{"compound": "TaSn", "space_group": "P2₁3", "system": "(001) surface plane, t_film = 10.8 Å", "method": "rMS-RPBEl", "electron work function [eV]": 3.95}